Calculated properties

PBEsol run on NaTl (Fd-3m), (001) surface, 9.3 Å film finished: work function = 2.89 eV